Calculated properties

- Ti₂ZrVGe₂Si₆ (C222): PBEsol mean nearest-neighbour (NN) distance of zirconium for a coordination number of 10 2.753 Å